Computed values

Ni14In7WTe14 (P63/m), (0001) surface; r2SCAN meta-GGA; adsorption energy of intact CH4 (r²SCAN): -0.53 eV